Computed values

At the GGA-PBEsol level, a Cu<sub>i</sub> center in zinc-blende aluminium antimonide (charge +1) (remark: its small supercell probably lowers the symmetry) shows a Cu-Al bond length (3 nearest Al atoms) of 2.62 angstrom and a Cu-Sb bond length (3 nearest Sb atoms) of 2.62 angstrom.